Computed values

B₂NP (space group P4̄m2, tetragonal), +4.5% [001] uniaxial strain, lateral dimensions fixed by optB88-vdW → strain energy 26.41 meV/atom, uniaxial stress σ (positive in tension) 20.48 GPa
cubic antiperovskite Ca₃NSb, +1.6% [001] uniaxial strain, lateral dimensions fixed by LDA → strain energy 2.292 meV/atom, uniaxial stress σ (positive in tension) 2.228 GPa
B2 MgAg (space group Pm-3m), +0.8% biaxial strain in the (110) plane by EAM (force field) → strain energy 1.026 meV/atom, mean in-plane normal stress in the tension-positive convention 1.024 GPa
InBN₂ (space group P4̄m2, tetragonal), biaxially strained by -1% in the (001) plane by PET-OMAD-S (machine-learned potential) → strain energy 2.297 meV/atom, mean in-plane normal stress in the tension-positive convention -3.760 GPa
rocksalt SrS (space group Fm3̄m, cubic), [111] axis strained uniaxially by +1.2% by LDA → strain energy 0.655 meV/atom, uniaxial stress σ (positive in tension) 0.852 GPa
B3 BeSe, [110] axis strained uniaxially by -1.2% by PBE → strain energy 1.086 meV/atom, uniaxial stress σ (positive in tension) -1.700 GPa
rock-salt NaF (space group Fm-3m), +2% uniaxial strain along [111] by PBE → strain energy 1.105 meV/atom, uniaxial stress σ (positive in tension) 1.379 GPa
rocksalt PbSe (space group Fm3̄m, cubic), [001] axis strained uniaxially by -1% by GFN1-xTB (tight binding) → strain energy 2.381 meV/atom, uniaxial stress σ (positive in tension) -2.977 GPa